DFT results

compound; space group; system; theory; average Si–O bond length over 4 bonds to the defect Si [Å]; total spin moment m_spin [Bohr magnetons]
α-quartz GeO₂; P3₁21; Si_Ge, defect charge 0, C2 point symmetry; r2SCAN meta-GGA; 1.627; 0